First-principles data

## Y2WN4 (Fddd)
r2SCAN+D3(BJ) results
remark: without LO-TO splitting
highest optical phonon frequency at Γ: 944 1/cm